First-principles data

Formula; Space group; System; Method; Remark; Result
bare Mo(110) slab; -; "reaction C6H13* + H2 → C6H14 + H* at a full inhibitor layer of hexanethiol (bound by HexSH → C6H13* + S* + ½ H2; 2.6 per nm²), supercell area of 1.54 nm²"; rev-vdW-DF2//r2SCAN+rVV10; r2SCAN+rVV10 missed its lab check on layers' densities and losses; "surface reaction barrier starting from the adsorbed state 0.25 eV; transition-state energy relative to the separated reactants 0.16 eV; maximum barrier from a local minimum on the reaction path 1.02 eV; E(adsorbed products) − E(separated reactants) -0.74 eV; overall reaction energy, separated reactants to separated products -0.13 eV; desorption energy of the gaseous by-product 0.61 eV"
beta-silicon nitride; -; carbon dopant on a nitrogen site next to oxygen in an interstitial position (C_N–O_i), charge +2, C1 symmetry, local vibrational mode: the 2nd highest of 2, in a phonon gap; RPBE at r2SCAN's lattice; "its lab check passed, but had no case like this; may lie within the host's longitudinal optical band"; harm. freq. 746 1/cm
orthorhombic Hf0.5Zr0.5O2 sandwiched between two TiN(111) electrodes with 5.6 extra O/nm²; -; "added O atom (bonded to 4 Ti at 1.91 to 2.00 Å; 2.6 Å into the electrode from the electrode's outer plane that the polarization points towards) at interstitial O (2.6 Å into the electrode from the electrode's outer plane that the polarization points towards) in a stack"; PBEsol ΔSCF on r2SCAN geometries; "atoms' shifts narrowly missed their lab check; one small model of the interface; the oxide has a head-to-head domain wall"; O 1s binding energy relative to the Fermi level, calibrated to one measured line 530.44 eV
gas-phase ion-pair formation e⁻ + TaCl(OEt) → TaCl⁻ + OEt⁺ (rearranged) + e⁻; -; -; PBE0-D3(BJ)//ωB97X-D3(BJ); "not checked against measurements; a ground state's spin is unsure"; 0 K thermochemical threshold energy 10.53 eV
H3PO4 attack on a Ga(OH)2(H2O)-NH2 cluster representing GaN with Ga–N bond rupture in aqueous medium; -; explicit solvation by 3 further H2O, 1 mol dm⁻³ etchant, mechanism in which the metal first coordinates the new ligand; PBE0-D3(BJ)/SMD//B3LYP-D4; "this method missed its lab check; the change with temperature is unreliable; the metal has fewer neighbors than in many solids, so may react far more easily than its film; the metal may hold too few waters; ωB97M-V's barriers on metals are below measured ones"; "log10 k (Eyring, per bond, k in s⁻¹, 80 °C, 1 M etchant) 4.5; log10 k (Eyring, per bond, k in s⁻¹, 160 °C, 1 M etchant) 6.1"
bare Ru(0001) slab; -; "(cyclopentadienyl)tris(dimethylamido)hafnium adsorbed on a full inhibitor layer of 2,2,6,6-tetramethyl-3,5-heptanedione (enol) (bound by Hthd → C11H19O2* + ½ H2; 1.9 per nm²), supercell area of 1.57 nm²"; transition-state theory on r2SCAN+rVV10; "not checked against measurements; with estimated vibrations"; log10(k_des/s⁻¹) for molecular desorption at 150 °C 12.1
gaseous AlF2(NH2); -; name: amidodifluoroaluminium; ωB97M-V//ωB97X-D3(BJ); -; "Al 3s weight in the excess-electron MO of the relaxed anion 36 %; Al 3p weight in the excess-electron MO of the relaxed anion 27 %; N 2p weight in the excess-electron MO of the relaxed anion 9 %; F 2p weight in the excess-electron MO of the relaxed anion 6 %; proportion of the added electron's orbital lying outside the occupied shells of the free atoms at the optimized anion geometry 18 %; r_rms of the extra electron's orbital in the relaxed anion 2.3 Å"
polar orthorhombic hafnia; Pca21; oxygen interstitial (O_i), charge -1, spin 1/2, about C1 symmetry, nucleus: Hf with 8 O at 2.05 to 2.32 Å, 4.31 Å from the atom with the most spin; DD-PBE0 on HSE06 geometries; "this charge is never the stable one; the electron may be partly the host's own; the isotropic part lacks core polarization"; "¹⁷⁷Hf Fermi contact hyperfine interaction 9.88 MHz; axial hyperfine constant b of hafnium-177 with A∥ = a + 2b 4.01 MHz"
c-Ge (Fd-3m) containing 1.4×10²¹ In atoms per cm³ on lattice sites (3.12 at.%); -; neutral dopants in a periodic supercell, undoped r2SCAN lattice parameters, without SOC, CBM taken at L; HSE06 on r2SCAN geometries; this method missed its lab check; "shift of the absorption onset to higher energy on adding as many holes to the rigid bands of the undoped host 0.883 eV; m_opt (pristine host, rigid-band model, equal hole density) 0.318 m0; unscreened ħω_p (undoped host, rigid bands, same hole concentration) 2.44 eV"
gallium arsenide; -; ruthenium in an interstitial position (Ru_i); DD-RSH-CAM; "a lower state may be missing; this method missed its lab check on levels"; "zero-phonon energy for electron capture at a centre of charge +1 1.06 eV; lattice reorganization energy λ (e⁻ capture, initial q = +1) 0.22 eV; ⟨ħω⟩ (e⁻ capture, initial q = +1) 20 meV; lower-bound Huang-Rhys factor for capture of an electron by the defect with charge +1 10.7; classical barrier for nonradiative electron capture in the +1 charge state 0.83 eV; emission maximum assuming radiative electron capture by a center of charge +1 0.85 eV"
coherent epitaxial Au film on Zr(0001); -; 2 monolayers; r2SCAN+rVV10; the slab's magnetism may be an artefact; "electron work function 5.07 eV; minimum interatomic distance between the first monolayer and substrate Zr 2.84 Å; magnitude of the Hirshfeld spin population N↑ − N↓ per atom in the top layer 0.00 μ_B; d-band center of the top layer relative to the Fermi level -3.31 eV"
a regular Si-N bond near the interface of nitrided SiO2 on 4H-SiC(11-20); -; 0.8 Å into the 4H-SiC from interface 1, total charge 0, reaction: among the atoms of Si-N + H2O, a step that breaks Si-O and O-H and forms Si-O, Si-O and N-H; r2SCAN; "one path at one site in one model; not checked against measurements"; "EIS relative to neutral site + H2O(g) 0.01 eV; EFS − E(site⁰) − E(H2O, gas) 0.60 eV"
orthorhombic Pca2₁ ZrO2 with Si on 12.5% of cation sites, the dopants ordered in consecutive neighbouring cation planes perpendicular to the polar phase's a axis; -; zero external stress, Zr28Si4O64 periodic cell, one domain, index 1 for the long axis and 3 for the polar axis, pointing along P relative to fluorite; HSE06; not checked against measurements; "piezoelectric stress coefficient e31 -1.16 C/m2; piezoelectric stress coefficient e32 -1.40 C/m2; piezoelectric stress coefficient e15 -0.12 C/m2; piezoelectric stress coefficient e24 0.85 C/m2"
SiHCl3 adsorbed on AlN(0001), with NH2 on three in four of the top Al atoms and NH3 on the rest; -; coverage 1.00 per nm², intact; HSE06-D3//r2SCAN+rVV10; "not checked against measurements; the slab has an unscreened polarization field"; Ead (negative values indicate attraction to the surface) -0.45 eV
gas-phase dissociative electron attachment e⁻ + In(acac) → In⁻ + acac; -; acac: acetylacetonato; ωB97M-V//ωB97X-D3(BJ); "not checked against measurements; an atom's spin-orbit lowering may be too small"; 0 K thermochemical threshold energy 3.60 eV
amorphous SiO2 with 2.1 OSiMe3 and 2.1 OH per nm²; -; "O atom (in C2H4O2; bonded to H and C; donating an H bond to O) of reacted acetic acid (turned into C3H7O2 (with CH3 from the slab, on Si)), adsorption density 0.69 nm⁻²"; HSE06 ΔSCF on r2SCAN+rVV10 geometries; "not checked against measurements; one small patch, and a learned potential made the glass; the surface is metastable, as it has a lower form; other products may be lower"; O 1s core-level shift with respect to the O atom bound to H and C in gaseous AcOH -2.88 eV
the gas-phase dissociative ionization e⁻ + SO2H2 → HSO2⁺ (rearranged) + H + 2 e⁻; -; -; CCSD(T)//ωB97X-D3(BJ); not checked against measurements; 0 K thermochemical threshold energy 10.87 eV
the gas-phase reaction B(nPr)3 → B(nPr)2 + nPr; -; -; ωB97M-V//PBE0-D3(BJ); not checked against measurements; "bond dissociation enthalpy at 298 K 421.6 kJ mol⁻¹; reaction Gibbs free energy at 298 K and 1 bar 361 kJ mol⁻¹; reaction Gibbs free energy at 500 K and 1 bar 318 kJ mol⁻¹; reaction Gibbs free energy at 700 K and 1 bar 276 kJ mol⁻¹"
the aqueous oxidation of the Ge-H bond of GeH(GeH3)(OH)-H (a cluster model of germanium) by HO2⁻; -; 3 further explicit waters, etchant at 1 mol/L, multistep oxidation; ωB97M-V/C-PCM//B3LYP-D4; "this method missed its lab check; the change with temperature is unreliable; probably too high, as this functional overestimates saddles with a long O-O bond; ωB97M-V's barriers for Ge and SiGe are far above those from measured etch rates"; log10 k (Eyring, per bond, k in s⁻¹, 80 °C, 1 M etchant) -4.6
reaction Rh(acac)(cod)* → Rh(cod)* + acac* on Rh(111) precovered with 0.6 acac per nm²; -; 1.57 nm² cell, acac: acetylacetonate, cod: 1,5-cyclooctadiene; harmonic transition-state theory on RPBE//rev-vdW-DF2; "DFT didn't follow the whole path; may be too fast, as any rise to the separated fragments isn't counted; the reactant is unbound in this method, so this means little"; "lg(k_fwd/s⁻¹) at 200 °C 11.7; lg(k_fwd/s⁻¹) at 300 °C 12.0; lg(k_fwd/s⁻¹) at 400 °C 12.3"
bare W(110) versus amorphous Si2N2O with 1.7 NH2, 3.4 OH and 3.4 NH per nm²; -; initial uptake of tetrakis(dimethylamido)hafnium with no inhibitor, precursor pressure of 10 Pa; transition-state theory on r2SCAN+rVV10 (no better than guessing on published processes); "this method missed its lab check on sticking probabilities; first steps on ideal surfaces, not a film's selectivity; one patch of a glass that a learned potential made; the slab has a lower form; this approach missed its lab check on selectivity; uptake on W(110) may be too high"; "log10[uptake rate on W(110) / uptake rate on Si2N2O] at 150 °C 0.0; log10[uptake rate on W(110) / uptake rate on Si2N2O] at 250 °C 1.1"
ThCr2Si2-type ScCo2Si2; -; monocrystalline, zero surface specularity, mean over crystallographic orientations; PBEsol + a Boltzmann size-effect model; "not checked against measurements; its bulk resistivity comes from a calculation that missed its lab check"; "resistivity of a 5 nm wide square wire at 295 K 49.0 μΩ-cm; resistivity of a 10 nm wide square wire at 295 K 33.6 μΩ-cm; resistivity of a 20 nm wide square wire at 295 K 25.7 μΩ-cm; resistivity of a 50 nm wide square wire at 295 K 21.1 μΩ-cm"
gaseous SiH3O⁺; -; singlet, rearranged, cation of: siloxy radical; ωB97X-D3(BJ); -; "shortest Si–H interatomic distance 1.462 Å; Si–O distance 1.568 Å"
initially bare TiN(100), then modified (N replaced by O: 8.4 per nm²); -; recoil ejection of O from the surface, kick along the outward normal to the O atom, which has 5 O-Ti bonds to the surface and lies 0.18 Å below the highest atom, 0.71 nm² cell at 0 K, one trajectory after a recoil of 9.712 eV; r2SCAN molecular dynamics; -; "sphere-integrated magnetic moment on the O after 5.03 fs 0.00 μ_B; sphere-integrated magnetic moment on the O after 10.28 fs 0.00 μ_B; sphere-integrated magnetic moment on the O after 15.07 fs 0.00 μ_B; sphere-integrated magnetic moment on the O after 21.73 fs 0.00 μ_B; sphere-integrated magnetic moment on the O after 29.98 fs 0.81 μ_B; sphere-integrated magnetic moment on the O after 38.29 fs 0.95 μ_B"